Computed values

Crystal & Symmetry & Case & Theory & Remark & Result \\
\hline
V_Ge center in the near-interface region of SiO$_{2}$-on-Si$_{0.75}$Ge$_{0.25}$(110) with Si$_{0.75}$Ge$_{0.25}$ strained in plane to Si & - & 4.6 Å into the Si0.75Ge0.25 from interface 2, at a site bonded to 4 Si, Fermi level at the VBM of Si0.75Ge0.25, against Ge & HISS & one site in one model; not checked against measurements & E$_{form}$(q = -2) 5.34 eV \\
hydroxylated monoclinic ZrO$_{2}$ ($\bar{1}$11) facet with 4.5 μ-OH groups per nm² & - & surface Zr atom (bonded to 6 O and H; 1.6 Å below the adsorbate-free surface's top heavy atom) beside intact adsorbed SiHMe3, coverage 0.75 per nm² & PBEsol ΔSCF on r2SCAN+rVV10 geometries & its lab check passed, but had no case like this; its calibration, in a metal, may not carry over; less sure for a transition metal in a compound & Zr 3d5/2 core ionization energy (relative to the vacuum level of the surface with no adsorbate, calibrated using one experimental peak) 185.53 eV \\
GaF3(01-12) with one added GaF3 unit & - & reaction Ga* + 3 F* + 3 HI(g) → GaI3(g) + 3 HF(g) at the added Ga atom (originally bonded to 6 F), 2.01 nm² cell & rev-vdW-DF2//r2SCAN+rVV10 & r2SCAN+rVV10 missed its lab check on which materials etch & overall reaction energy per atom removed 0.46 eV \\
Hf-O bond cleavage in the Hf(OH)$_{3}$-OY(OH)$_{2}$(H$_{2}$O) cluster model of doped or mixed HfO$_{2}$ by HF in aqueous solution & - & 3 further explicit waters, etchant at 1 mol/L, a path on which the metal first binds the new group & PBE0-D3(BJ)/SMD//B3LYP-D4 & this method missed its lab check; the change with temperature is unreliable; a structure keeps a stray imaginary mode; the metal has fewer neighbors than in many solids, so may react far more easily than its film; the metal may hold too few waters; ωB97M-V's barriers on metals are below measured ones; forms with a further bridge, which can be much lower, were left out & log10(k$_{Eyring}$/s⁻¹) per bond at 80 °C with 1 mol/L etchant 5.6 \\
amorphous In2O3 & - & O atom (bonded to 3 In; to 4 In without the defect; 3.06 Å from the defect) at an O vacancy holding one H (charge +1; as H on metal; the missing O was bonded to 4 In; nearest metals In at 2.0 Å, In at 2.3 Å, In at 2.4 Å, In at 2.8 Å and In at 4.0 Å) & HSE06 on r2SCAN geometries & such values missed their lab check; a learned potential made the glass & electric quadrupole coupling constant C_Q of the O-17 nucleus 5.41 MHz \\
hydrolysis of the Ti–O bond in the TiO$_{2}$ cluster model TiF$_{3}$-OTi(OH)$_{3}$ by H2O in aqueous solution & - & 3 further explicit waters, in pure water, hydrolysis & PBE0-D3(BJ)/SMD//B3LYP-D4 & this method missed its lab check; the change with temperature is unreliable; the metal has fewer neighbors than in many solids, so may react far more easily than its film; the metal may hold too few waters; ωB97M-V's barriers on metals are below measured ones; forms with a further bridge, which can be much lower, were left out & log₁₀(k$_{TST}$/s⁻¹) per bond (pure H₂O, 80 °C) 5.9; log₁₀(k$_{TST}$/s⁻¹) per bond (pure H₂O, 160 °C) 7.1 \\
Ga on As's site near the interface of Al2O3 on cation-terminated In0.5Ga0.5As(001) & - & 0.7 Å into the In0.5Ga0.5As from interface 2, the lower cation-terminated (001) face of In0.5Ga0.5As against Al2O3, at a site bonded to 2 Ga + 2 In, Fermi level at the VBM of In0.5Ga0.5As, against α-Ga and grey As & r²SCAN & one site in one model; includes a wider rearrangement of the stack; not converged with the cell's size; not checked against measurements & E$_{form}$(q = 0) 1.22 eV \\
transformation of S(O)$_{2}$(OH)(OOH) plus GeH$_{3}$(GeH$_{3}$) into H$_{2}$SO$_{4}$ plus GeH$_{3}$(OGeH$_{3}$) under aqueous conditions & - & undissociated molecules at 1 mol/L in pure water, no explicit solvent & ωB97M-V/C-PCM//B3LYP-D4 & checked against only a few measurements & Gibbs free energy change for the reaction at 25 °C -362.3 kJ/mol \\
pristine (110) facet of InP & - & reaction SbH3(g) → SbH2* + H* (dissociative adsorption; SbH2 goes to the In atom and H to the P atom) at two bonded surface atoms (bare In and bare P), 1.47 nm² cell & rev-vdW-DF2//r2SCAN+rVV10 & r2SCAN+rVV10 missed its lab check on barriers & activation energy from the adsorbed state 0.91 eV; E$_{TS}$ relative to the separated reactants 0.33 eV; activation energy of the backward reaction 1.44 eV \\
amorphous indium-zinc oxide (1:2 In:Zn) & - & Zn atom (neighbours O at 1.98, 2.01 and 2.02 Å; H at 1.63 Å; nearest metal Zn at 2.68 Å; 1.63 Å from the defect) at an O vacancy holding one H (charge +1; as H on metal; the missing O was bonded to 3 Zn; nearest metals Zn at 1.7 Å, Zn at 1.8 Å, Zn at 2.7 Å, Zn at 2.9 Å and Zn at 3.2 Å) & r2SCAN ΔSCF & not checked against measurements; a learned potential made the glass; without the cell's charged background, about 0.2 eV higher per unit of positive charge & core-electron binding energy shift ΔCEBE of Zn 2p from the Zn mean in the defect-free film 0.71 eV \\
O interstitial near the amorphous HfO$_{2}$/monolayer WS$_{2}$ interface & - & 0.3 Å into the monolayer WS2 from interface 1, bonded to 3 Hf at charge +1, bonded to 3 Hf at charge -2 & HSE06+D3(BJ) & one site in one model; its depth differs with its charge; this method missed its lab check & Fermi-contact term A$_{iso}$ for O-17, atom of highest spin density, q = -1 -49.5 MHz \\
Pd substituting for one Al atom at a depth of 4.0 Å in Al-terminated Al$_{3}$Ti(110) & - & - & rev-vdW-DF2 & - & Pd height above the topmost atoms of the clean surface -3.88 Å; deviation of the palladium atom from the regular lattice position 0.08 Å; distance from the palladium atom to its nearest aluminum neighbor 2.76 Å; distance from the palladium atom to its nearest titanium neighbor 2.78 Å; Bader charge on Pd -1.59 e; max. host atom displacement 0.15 Å \\
PtAl$_{2}$ (platinum dialuminide) & Fm$\bar{3}$m, #225 & Ni diffusion via vacancies, on Al's site, paired with a vacancy of Al & r²SCAN & - & nickel Bader net charge in the minimum-energy state -0.46 e; magnetic moment of the nickel atom in the minimum-energy configuration 0 μB; ΔV$_{rel}$ (ground state) -14.3 Å^3; nearest nickel-aluminum separation in the lowest-energy state 2.54 Å; nearest nickel-platinum separation in the lowest-energy state 2.86 Å \\
an O vacancy near the interface of amorphous ZrO2 on amorphous Al2O3 & - & 0.6 Å into the amorphous ZrO2 from interface 1, total charge 0, reaction: the O vacancy + H2 → 2 H on its cations & r2SCAN+rVV10 & one path at one site in one model; the H2 is bound to the site; an end point may not be fully relaxed; more than one step, with one saddle converged; not checked against measurements & reverse energy barrier 1.11 eV \\
intermediate of the gas-phase silylation Ir(hfac)(CO)2 + Si2H6 → Ir(SiH3)(CO)2 + SiH3OC(CF3)(CHC(CF3)(O)) & - & singlet, whose only reacting bonds are the old Ir-O and the new Ir-Si; hfac: hexafluoroacetylacetonate & ωB97X-D3(BJ) & - & length of the Ir–O bond that is cleaved in the reaction 2.09 Å; Ir-O MBO (bond broken on reaction) 0.66; length of the Si-Si bond cleaved in the reaction 3.14 Å; Mayer bond order of the Si-Si bond cleaved in the reaction 0.13; Ir–Si distance (bond formed in the reaction) 2.36 Å; Mayer bond order (MBO) of the Ir–Si bond created during the reaction 0.90 \\
amorphous multicomponent oxide with In, Ga and Zn cations in a mole ratio of 2:1:2 & - & O atom (of those within 4 Å) whose 1s level changes most at interstitial H (charge -1) & r2SCAN ΔSCF & not checked against measurements; a learned potential made the glass; without the cell's charged background, about 0.2 eV higher per unit of positive charge; some sites aren't minima in HSE06; some sites include a lasting rearrangement of the glass; most sites probably have a lower form & relative O 1s binding energy (O mean in the defect-free film set to zero), mean across the 4 sites with 1 In + 3 Zn coordination -0.38 eV \\